DFT results

We ran r2SCAN-D4/SMD//B3LYP-D4 on the aqueous cleavage of the Si-Ge bond of SiH2(GeH3)-GeH3 (a cluster model of SiGe) by H3PO4 (3 further explicit waters, etchant at 1 mol/L, direct path with no adduct) (remark: this method missed its lab check) and found that its reactant-complex free energy at 25 °C, referenced to the free reactants is 30.1 kJ/mol, its free energy of TS1 (forming Si-O, breaking Si-Ge) relative to isolated reactants at 25 °C is 115.8 kJ/mol, its G(intermediate) − G(separated reactants) at 25 °C (bond broken, new group on the center) is 99.4 kJ/mol and its product-complex free energy at 25 °C, referenced to the free reactants is -25.6 kJ/mol. We ran ωB97M-V/C-PCM//B3LYP-D4 on the aqueous cleavage of the Si-C bond of Si(OH)2F-CH3 (a cluster model of a low-k organosilicate) by HF2⁻ (3 further explicit waters, etchant at 1 mol/L, direct path with no adduct) (remark: this method missed its lab check) and found that its reactant-complex free energy at 25 °C, referenced to the free reactants is 8.4 kJ/mol, its Gibbs energy of the transition state relative to the separated reactants (Si-F forms, Si-C breaks and H transfer, 25 °C) is 149.3 kJ/mol and its product-complex free energy at 25 °C, referenced to the free reactants is -100.8 kJ/mol.